Computed values

Li₂Si₆O₁₃ in No. 5 was studied in r²SCAN+rVV10, where its D_calc equals 2.40 g/cm³ and its cohesive energy of the solid equals 6.23 eV atom⁻¹.

Within r²SCAN+D4, AuSeCl in No. 14 is found to have a D_calc of 6.64 g/cm³.

NaCoC₄O₄ in No. 215 was studied in r2SCAN meta-GGA, where its D_calc equals 1.53 g/cm³, its formation energy with respect to competing phases equals 319 meV/atom and its cohesive energy of the solid equals 5.59 eV atom⁻¹.

BaBeTiO4 in P3 was studied in r2SCAN meta-GGA, where its D_calc equals 4.40 g/cm³, its formation energy with respect to competing phases equals 118 meV/atom and its cohesive energy of the solid equals 6.29 eV atom⁻¹.

Within r²SCAN+D4, Y4O5Cl2 in R-3m is found to have a D_calc of 4.62 g/cm³ and a formation energy with respect to competing phases of 30 meV/atom.

Within r²SCAN+rVV10, NaSnBi in No. 186 is found to have a D_calc of 5.96 g/cm³, a cohesive energy of the solid of 2.61 eV atom⁻¹ and a DOS(EF) of 0.099 per eV per atom.

Within DFT (PBEsol), PbClF in No. 216 is found to have a D_calc of 6.33 g/cm³. Experiment gives PbClF (matlockite, P4/nmm) a density of 7.05 g/cm³.

Within DFT (PBEsol), SmVO₄ in No. 88 is found to have a D_calc of 6.00 g/cm³.

Within r²SCAN+rVV10, SrPrTeBr₃ in No. 99 is found to have a D_calc of 5.47 g/cm³ and a formation energy with respect to competing phases of 95 meV/atom.

Within r²SCAN+rVV10, CsSb3Te2 in C2 is found to have a D_calc of 5.69 g/cm³ and a cohesive energy of the solid of 2.71 eV atom⁻¹.

V₃MoH₄ in No. 12 was studied in r2SCAN meta-GGA, where its D_calc equals 6.40 g/cm³, its formation energy with respect to competing phases equals 110 meV/atom, its cohesive energy of the solid equals 3.76 eV atom⁻¹ and its DOS(EF) equals 0.45 per eV per atom.

Within vdW-DF-cx, Ta₂NbS₃Cl₃ in No. 156 is found to have a D_calc of 6.40 g/cm³ and a formation energy with respect to competing phases of 29 meV/atom.

Na₄CuAuSb₂ in No. 12 was studied in r²SCAN+rVV10, where its D_calc equals 5.08 g/cm³, its formation energy with respect to competing phases equals 8 meV/atom and its cohesive energy of the solid equals 2.70 eV atom⁻¹.

K₂AuAs in No. 67 was studied in r²SCAN+rVV10, where its D_calc equals 4.78 g/cm³ and its cohesive energy of the solid equals 2.68 eV atom⁻¹.

Sr₂BiTaO₆ in No. 14 was studied in r2SCAN meta-GGA, where its D_calc equals 7.47 g/cm³, its formation energy with respect to competing phases equals 31 meV/atom and its cohesive energy of the solid equals 5.86 eV atom⁻¹.

TlSbSe₂ in No. 160 was studied in r2SCAN meta-GGA, where its D_calc equals 6.89 g/cm³, its formation energy with respect to competing phases equals 15 meV/atom and its cohesive energy of the solid equals 2.80 eV atom⁻¹.

Within optB86b-vdW, Ca4Bi2Te3I2 in P-3m1 is found to have a D_calc of 5.17 g/cm³ and a formation energy with respect to competing phases of 31 meV/atom.

Within r²SCAN+rVV10, Ta₂Se in No. 129 is found to have a D_calc of 12.94 g/cm³, a formation energy with respect to competing phases of -15 meV/atom, a cohesive energy of the solid of 7.00 eV atom⁻¹ and a DOS(EF) of 0.62 per eV per atom.

CaSb2 in P21/m was studied in r²SCAN+rVV10, where its D_calc equals 5.51 g/cm³, its formation energy with respect to competing phases equals -2 meV/atom, its cohesive energy of the solid equals 3.33 eV atom⁻¹ and its DOS(EF) equals 0.24 per eV per atom.

Ar3Hg in P63/mmc was studied in r²SCAN+rVV10, where its D_calc equals 2.73 g/cm³, its formation energy with respect to competing phases equals 160 meV/atom and its cohesive energy of the solid equals 0.11 eV atom⁻¹.

Within r2SCAN meta-GGA, RbCuS₄ in No. 15 is found to have a D_calc of 3.04 g/cm³, a formation energy with respect to competing phases of 15 meV/atom and a cohesive energy of the solid of 3.25 eV atom⁻¹.

Within r2SCAN meta-GGA, AgScO2 in P63/mmc is found to have a D_calc of 5.57 g/cm³, a formation energy with respect to competing phases of -32 meV/atom and a cohesive energy of the solid of 5.64 eV atom⁻¹.

Within r²SCANh, Zn₄P₂Se in No. 166 is found to have a D_calc of 4.67 g/cm³.

PtBeSi in F-43m was studied in r2SCAN meta-GGA, where its D_calc equals 8.99 g/cm³, its formation energy with respect to competing phases equals 61 meV/atom, its cohesive energy of the solid equals 5.23 eV atom⁻¹ and its DOS(EF) equals 0.37 per eV per atom.